Within ωB97M-V//ωB97X-D3(BJ), gaseous SeCl(OMe) (name: chloro(methoxo)selenium) is found to have a change in the cation's energy on relaxing from the neutral's geometry of -0.34 eV and a change in the anion's energy on relaxing from the neutral's geometry of -1.56 eV.